| crystal | space group | case | theory | substitution energy [eV] |
|---|---|---|---|---|
| intermetallic TiAgCu4 | F-43m | Li-on-Cu substitution, 1 in 16 | PBEsol | 0.13 |
| Sn8Pb2Se5Te5 | P1 | As-on-Te substitution (site 2 of 5), 1 in 10 | BEEF-vdW | 0.63 |